We ran HSE06+SOC on holes in SrCaO2 (P4/mmm) and found that its highest power factor over relaxation time (300 K) is 41 ×10¹⁰ W/(m K² s), its highest power factor over relaxation time (600 K) is 100 ×10¹⁰ W/(m K² s) and its highest power factor over relaxation time (900 K) is 140 ×10¹⁰ W/(m K² s).
We ran HSE06+SOC on free carriers (electrons) in YWN₃ (R3c) and found that its highest power factor over relaxation time (300 K) is 24 ×10¹⁰ W/(m K² s), its highest power factor over relaxation time (600 K) is 45 ×10¹⁰ W/(m K² s) and its highest power factor over relaxation time (900 K) is 63 ×10¹⁰ W/(m K² s).